We ran r²SCAN on NbRu5Si4 [#123] and found that its formation energy is -0.6 eV/atom. When CuGe2Sr2(001) [#12] (9.9 Å thick layer) is calculated with r²SCAN, the density of states within about 0.2 eV of the Fermi level is 0.783 states/eV per atom.